amorphous SiO2 with 4.1×10¹⁴ OH/cm², reaction [C6H4N3]* + Ru(tmm)(CO)3 → [C6H4N3]Ru(tmm)(CO)2* + CO (Ru(tmm)(CO)3 = tricarbonyl(trimethylenemethane)ruthenium) at a full inhibitor layer of benzotriazole (bound by benzotriazole + OH* → C6H4N3* + H2O; 2.1 per nm²), in-plane cell area 1.45 nm², pressure of the gas 10 Pa / transition-state theory on rev-vdW-DF2//r2SCAN+rVV10 (remark: not checked against measurements; from a constrained structure, not a true saddle; one patch of a glass that a learned potential made; the separated products may be too high; the slab has a lower form; the true top may be higher; with estimated vibrations) / base-10 logarithm of the per-site net rate in s⁻¹ at 150 °C, assuming no competing reactions -8.0 / base-10 logarithm of the per-site net rate in s⁻¹ at 250 °C, assuming no competing reactions -6.8 / base-10 logarithm of the per-site net rate in s⁻¹ at 350 °C, assuming no competing reactions -6.0
OH-covered Cu2O(100) (5.6 bridging OH per nm²), a model for native Cu oxide, reaction [C4H9O3P]H* + MoCl5 → [C4H9O3P]MoCl4* + HCl at a full inhibitor layer of butylphosphonic acid (bound by BuPO3H2 + OH* → PC4H10O3* + H2O; 5.6 per nm²), less one molecule per cell,, in-plane cell area 1.43 nm², pressure of the gas 10 Pa / transition-state theory on rev-vdW-DF2//r2SCAN+rVV10 (remark: not checked against measurements; from a constrained structure, not a true saddle; its electronic state is in doubt; the adsorbed precursor is ionized, so this holds only at about one per cell; the reference layer relaxed to a lower form; the true top may be higher; with estimated vibrations) / base-10 logarithm of the per-site net rate in s⁻¹ at 250 °C, assuming no competing reactions -13.5 / base-10 logarithm of the per-site net rate in s⁻¹ at 400 °C, assuming no competing reactions -10.7 / base-10 logarithm of the per-site net rate in s⁻¹ at 550 °C, assuming no competing reactions -8.9
clean C54-TiSi2(001), reaction HfCp2Me2 → Hf(C5H5)2Me* + Me* (with further changes of bonds; HfCp2Me2 = bis(cyclopentadienyl)dimethylhafnium), in-plane cell area 1.57 nm², pressure of the gas 10 Pa / transition-state theory on r2SCAN+rVV10 (remark: this method missed its lab check on sticking probabilities; a lower path may exist; a lower, reacted state exists; other bonds change too; the product can fall back, so it assumes a further step that takes 1 s; the slab has a lower form; with estimated vibrations) / base-10 logarithm of the per-site net rate in s⁻¹ at 150 °C, assuming no competing reactions -4.0 / base-10 logarithm of the per-site net rate in s⁻¹ at 250 °C, assuming no competing reactions -4.2 / base-10 logarithm of the per-site net rate in s⁻¹ at 350 °C, assuming no competing reactions -5.9 / base-10 logarithm of the per-site net rate in s⁻¹ at 450 °C, assuming no competing reactions -7.2
bare Ru(0001), reaction MoO2Cl2 → MoO2Cl* + Cl* at a full inhibitor layer of ethanol (bound by EtOH → C2H5O* + ½ H2; 5.7 per nm²), 1.57 nm² cell, gas at 10 Pa / transition-state theory on r2SCAN+rVV10 (remark: not checked against measurements; from a constrained structure, not a true saddle; the adsorbed precursor is ionized, so this holds only at about one per cell; the inhibitors move aside, over an unknown barrier; the top may be a constrained point on the way into the layer; with estimated vibrations) / base-10 logarithm of the per-site net rate in s⁻¹ at 250 °C, assuming no competing reactions -0.6 / base-10 logarithm of the per-site net rate in s⁻¹ at 400 °C, assuming no competing reactions -0.6 / base-10 logarithm of the per-site net rate in s⁻¹ at 550 °C, assuming no competing reactions -0.6
AlN(0001) with 0.75 ML NH2 + 0.25 ML NH3 on the surface Al atoms, reaction N-H* + HfCp2Cl2 → N-Hf(C5H5)2Cl* + HCl (HfCp2Cl2 = dichlorobis(cyclopentadienyl)hafnium), in-plane cell area 1.00 nm², pressure of the gas 10 Pa / transition-state theory on rev-vdW-DF2//r2SCAN+rVV10 (remark: this method missed its lab check on sticking probabilities; a higher saddle may lie on the way; an upper limit; crowded by its periodic images; the polar slab has an unscreened field) / base-10 logarithm of the per-site net rate in s⁻¹ at 150 °C, assuming no competing reactions -16.7 / base-10 logarithm of the per-site net rate in s⁻¹ at 250 °C, assuming no competing reactions -13.4 / base-10 logarithm of the per-site net rate in s⁻¹ at 350 °C, assuming no competing reactions -11.2 / base-10 logarithm of the per-site net rate in s⁻¹ at 450 °C, assuming no competing reactions -9.7
amorphous Al2O3 with 7.2×10¹⁴ OH/cm², reaction OH* + MeSH → SMe* + H2O (MeSH = methanethiol), in-plane cell area 1.11 nm², pressure of the gas 10 Pa / transition-state theory on HSE06-D3(BJ)//r2SCAN+rVV10 (remark: r2SCAN+rVV10 missed its lab check on sticking probabilities; no saddle was found; one patch of a glass that a learned potential made; the product isn't quite the equation's; the slab has a lower form) / base-10 logarithm of the per-site net rate in s⁻¹ at 150 °C, assuming no competing reactions -2.7 / base-10 logarithm of the per-site net rate in s⁻¹ at 250 °C, assuming no competing reactions -2.0 / base-10 logarithm of the per-site net rate in s⁻¹ at 350 °C, assuming no competing reactions -1.5 / base-10 logarithm of the per-site net rate in s⁻¹ at 450 °C, assuming no competing reactions -1.1
clean TiN(100) surface, reaction Mo(NtBu)2(NMe2)2 → Mo(NtBu)2(NMe2)* + NMe2* (Mo(NtBu)2(NMe2)2 = bis(tert-butylimido)bis(dimethylamido)molybdenum) at a full inhibitor layer of 3-hexyne (bound by hexyne → C6H9* + ½ H2; 2.8 per nm²), in-plane cell area 1.78 nm², pressure of the gas 10 Pa / transition-state theory on optB88-vdW//r2SCAN+rVV10 (remark: not checked against measurements; a product has no bond to the surface, and might desorb; an unconfirmed saddle; its electronic state is in doubt; other bonds change too; the inhibitors move aside, over an unknown barrier; the product can fall back, so it assumes a further step that takes 1 s; with estimated vibrations) / base-10 logarithm of the per-site net rate in s⁻¹ at 150 °C, assuming no competing reactions -23.6 / base-10 logarithm of the per-site net rate in s⁻¹ at 250 °C, assuming no competing reactions -21.0 / base-10 logarithm of the per-site net rate in s⁻¹ at 350 °C, assuming no competing reactions -20.6
clean Pt(111), reaction Hf(NMe2)4 → C8H23HfN4* + H* (by C-H scission; Hf(NMe2)4 = tetrakis(dimethylamido)hafnium) at a full inhibitor layer of butanethiol (bound by BuSH → C4H9S* + ½ H2; 5.4 per nm²), in-plane cell area 1.67 nm², pressure of the gas 10 Pa / transition-state theory on r2SCAN+rVV10 (remark: not checked against measurements; a higher saddle may lie on the way; a product has no bond to the surface, and might desorb; a surface atom is drawn up, over an unknown barrier; an unconfirmed saddle; assumes that the H is carried off; with estimated vibrations) / base-10 logarithm of the per-site net rate in s⁻¹ at 150 °C, assuming no competing reactions -28.1 / base-10 logarithm of the per-site net rate in s⁻¹ at 250 °C, assuming no competing reactions -23.9 / base-10 logarithm of the per-site net rate in s⁻¹ at 350 °C, assuming no competing reactions -21.0
clean W(110), reaction Mo(CO)6 → Mo(CO)5* + CO* at a full inhibitor layer of aniline (bound by aniline → C6H6N* + ½ H2; 2.0 per nm²), in-plane cell area 1.48 nm², pressure of the gas 10 Pa / transition-state theory on rev-vdW-DF2//r2SCAN+rVV10 (remark: not checked against measurements; an upper limit; other bonds change too; with estimated vibrations) / base-10 logarithm of the per-site net rate in s⁻¹ at 150 °C, assuming no competing reactions 4.2 / base-10 logarithm of the per-site net rate in s⁻¹ at 250 °C, assuming no competing reactions 4.2 / base-10 logarithm of the per-site net rate in s⁻¹ at 350 °C, assuming no competing reactions 4.1
amorphous HfO2 with 6.7 OH per nm², reaction Hf(NMe2)4 → HfC8H24N4(H)* (in which the surface's O-H bond parts, with what it took from the surface in brackets; Hf(NMe2)4 = tetrakis(dimethylamido)hafnium) at a full inhibitor layer of (diethylamino)trimethylsilane (bound by SiMe3(NEt2) + H* → SiC3H9* + C4H11N; 2.5 per nm²), 1.19 nm² cell, gas at 10 Pa / transition-state theory on HSE06-D3(BJ)//r2SCAN+rVV10 (remark: not checked against measurements; a product has no bond to the surface, and might desorb; one patch of a glass that a learned potential made; the product can fall back, so it assumes a further step that takes 1 s; with estimated vibrations) / base-10 logarithm of the per-site net rate in s⁻¹ at 150 °C, assuming no competing reactions -13.1 / base-10 logarithm of the per-site net rate in s⁻¹ at 250 °C, assuming no competing reactions -14.6 / base-10 logarithm of the per-site net rate in s⁻¹ at 350 °C, assuming no competing reactions -15.6
amorphous Si3N4 with 4.3 NH2 and 4.3 NH per nm², carrying the product of RuO4 → RuO4* (with new covalent bonds), reaction RuO2(μ-O)2* + H2 → (RuO2(μ-O)2·H2)* (with its H-H bond parted), in-plane cell area 1.16 nm², pressure of the gas 10 Pa / transition-state theory on optB88-vdW//r2SCAN+rVV10 (remark: not checked against measurements; a spin crossing wasn't calculated; its edge-sharing tetrahedra may be unusually reactive; one patch of a glass that a learned potential made; the precursor's own reaction is doubtful; the slab has a lower form) / base-10 logarithm of the per-site net rate in s⁻¹ at 150 °C, assuming no competing reactions -4.0 / base-10 logarithm of the per-site net rate in s⁻¹ at 250 °C, assuming no competing reactions -2.8 / base-10 logarithm of the per-site net rate in s⁻¹ at 350 °C, assuming no competing reactions -1.9 / base-10 logarithm of the per-site net rate in s⁻¹ at 450 °C, assuming no competing reactions -1.3
clean Mo(110), reaction [CH3S]* + Mo(CO)6 → [CH3S]Mo(CO)5* + CO at a full inhibitor layer of methanethiol (bound by MeSH → CH3S* + ½ H2; 7.8 per nm²), in-plane cell area 1.54 nm², pressure of the gas 10 Pa / transition-state theory on rev-vdW-DF2//r2SCAN+rVV10 (remark: not checked against measurements; a product has no bond to the surface, and might desorb; from a constrained structure, not a true saddle; with estimated vibrations) / base-10 logarithm of the per-site net rate in s⁻¹ at 150 °C, assuming no competing reactions -24.3 / base-10 logarithm of the per-site net rate in s⁻¹ at 250 °C, assuming no competing reactions -20.4 / base-10 logarithm of the per-site net rate in s⁻¹ at 350 °C, assuming no competing reactions -17.7